DFT results

RuScSr2O6 (C2/m, no. 12); DFT (r2SCAN); hole effective mass at 2 degrees from the direction perpendicular to the bc plane 1.9 m0; valence-band hole effective mass at an angle of 2° to c 3.8 m0; effective mass of holes in the b direction 3.9 m0
La6Ga11TaO28 (C2); DFT (r2SCAN); effective mass of holes in the b direction 5.7 m0; m* of holes at 13° from the normal to (001) 15 m0; m$_{h}$ at 13° to [100] 35 m0